First-principles data

1. InGa4N3As2 [R3m]: DFT (PBEsol) density of states within about 0.2 eV of the Fermi energy 0.123 states/eV per atom
2. RhAg4 [I4/m], +2.4% uniaxial strain along [001]: r2SCAN+rVV10 computed bandgap 0.0 eV
3. Ga₂PSb [Cm, No. 8]: r2SCAN meta-GGA computed bandgap 0.3 eV
4. ScZrGe₂As₂ [P4mm, No. 99]: r2SCAN meta-GGA heat of formation -0.7 eV/atom
5. Cd5S2Te3 [R3m]: PET-OMat-S (machine-learned potential) minimum optical phonon frequency ω_min at the Γ point (imaginary modes negative) 19.93 cm-1
6. Ta₄CoP [I422, No. 97]: PET-OMat-S (machine-learned potential) shear modulus (VRH average) 108.0 GPa, Hill Young's modulus EH 277.5 GPa, C11 361.9 GPa, C12 152.4 GPa, C13 152.0 GPa, C33 306.9 GPa
7. NbWAl [Imma, No. 74]: r2SCAN meta-GGA volume 17 Å^3/atom
8. AlRh₆Si₄ [P6̄m2, No. 187]: BLYP volume 15 Å^3/atom
9. InAl₂BP₄ [R3m, No. 160]: r2SCAN meta-GGA minimum optical phonon frequency ω_min at the Γ point (imaginary modes negative) 60.42 cm-1
10. Sn₄S₆TeSe [P1, No. 1]: HSE06+D3(BJ) heat of formation -0.5 eV/atom
11. CdHgZn₂S₄ [R3m, No. 160]: r2SCAN meta-GGA computed bandgap 1.0 eV
12. Al₅P₂As₂Bi [R3m, No. 160], -1% (0001) biaxial strain: DFT (PBEsol) computed bandgap 0.0 eV
13. CaV₂O₆ [C2/m, No. 12], +1% [001] uniaxial strain: r2SCAN meta-GGA εs 11 [measured: unstrained CaV2O6 (monoclinic, C2/m): static permittivity = 10.2 (ceramic, microwave frequency, 95.5% dense)]
14. ZrTaNbSi₆ [P2, No. 3]: HISS+SOC computed bandgap 0.0 eV
15. Cd₆SeTe₅ [P4̄m2, No. 115]: DFT (PBEsol) me* 0.05 m_e
16. YAlSn [P6̄m2, No. 187]: SCAN density of states within about 0.2 eV of the Fermi energy 0.201 states/eV per atom, average Fermi velocity 4.688 10⁵ m/s
17. Ga₂AlBSb₄ [P4̄2m, No. 111]: DFT-LDA minimum optical phonon frequency ω_min at the Γ point (imaginary modes negative) 54.75 cm-1
18. ZrTaNb [I4mm, No. 107], in the TiTaNb lattice: DFT (PBEsol) electrical resistivity at 300 K 40 uOhm cm
19. Mg₂NbRh₄In [P4/mmm, No. 123]: DFT (PBEsol) (remark: doubtful: the average over energy may be far from the value at the Fermi level itself, and can even change the other way) density of states within about 0.2 eV of the Fermi energy 0.258 states/eV per atom
20. MgV₂Te₄ [C2/m, No. 12]: DFT (PBEsol) (remark: without LO-TO splitting) maximum zone-center phonon frequency (no LO-TO splitting) 262 cm-1
21. LaAgF₄ [P4/mmm, No. 123]: HSE06 hybrid DFT heat of formation -3.3 eV/atom
22. Cs₂Sr₂SbAs [P4mm, No. 99]: PET-OMAD-S (machine-learned potential) volume 43 Å^3/atom
23. Rb₂Ag₂SeTe [P6̄m2, No. 187], -1% (101̄0) biaxial strain: ωB97X computed bandgap 4.7 eV
24. Rb₂TiBr₆ [I4/m, No. 87], in the Rb₂ZrBr₆ lattice: GW (G0W0 from HSE06) computed smallest valence-to-conduction band gap at the same k-point 4.081 eV
25. Pd₃In [Pm3̄m, No. 221], +0.75% (111) biaxial strain: HSE06 hybrid DFT average Fermi velocity 5.227 10⁵ m/s, E_strain 1.341 meV atom⁻¹, mean in-plane stress (negative in compression) 1.746 GPa
26. CaLaPdAg [F-43m]: DFT-LDA heat of formation -0.5 eV/atom
27. Ti₃N₂ [R3m, No. 160]: PET-MAD-S 1.6 (machine-learned potential) (remark: doubtful: the cell is unstable against strain in DFT) shear modulus (VRH average) 95.70 GPa, Hill Young's modulus EH 246.0 GPa, C11 389.1 GPa, C12 91.06 GPa, C13 91.14 GPa, C33 393.7 GPa
28. Cu₄SnTe₄ [I4̄2m, No. 121]: DFT (PBEsol) bulk modulus B 56 GPa
29. Zn₂TiGeO₆ [R3, No. 146]: HISS hole conductivity effective mass (directional harmonic mean) 2.981 m_e, shear modulus (VRH average) 114.5 GPa, Hill Young's modulus EH 295.9 GPa, Γ-point frequency of the computational cell's topmost phonon branch 820.5 cm-1, excess enthalpy over a mechanical mixture of R3c ZnTiO₃ and R3c ZnGeO₃ -4.718 meV atom⁻¹, Poisson's ratio (Hill) 0.292
30. TiSeHI [R3m, No. 160]: rVV10 me* 1.10 m_e
31. NiCuPb₂ [P3̄m1, No. 164], in the NiCuSb₂ lattice: PET-OMat-S (machine-learned potential) minimum optical phonon frequency ω_min at the Γ point (imaginary modes negative) 98.73 cm-1
32. KLaSrF₆ [P3, No. 143]: DFT (PBEsol) (remark: doubtful) hole conductivity effective mass (directional harmonic mean) 2.062 m_e